First-principles data

DFT-r2SCAN gives the Cl-for-O substitution in amorphous Ga-Zn oxide with 5 Ga to every 1 Zn (charge +1, as a chloride ion, with Cl bonded to Ga at 2.35 Å, Ga at 2.36 Å, Ga at 2.50 Å) (remark: a learned potential made the glass) a harmonic frequency of the defect's highest localized mode with the host clamped of 330 1/cm and a QTAIM charge of that Cl atom of -0.65 e.
HISS predicts that Os_Al in wurtzite AlN (net magnetization 0 μB (q = +1), 1 μB (q = 0)) (remark: such values missed their lab check) has a vertical emission energy for radiative capture of an electron by the defect in charge state +1 of 2.20 eV, a vertical electron photoionization energy of the defect in charge state 0 of 3.89 eV, a vertical photoluminescence energy for hole capture at charge 0 of 2.73 eV and an optical ionization energy (vertical) for hole detrapping from charge +1 of 4.42 eV.